DFT results

Crystal; Symmetry; System; Functional; Defect formation energy [eV]
Bi2Se3; P21/m; neutral Se-on-Bi antisite (site 2 of 2), 40-atom cell, Se-rich; GGA-PBEsol; 1.0
Mg4Rh2PtAu; R-3m; neutral Rh vacancy, 32-atom cell, from the pure elements; r²SCAN; 0.9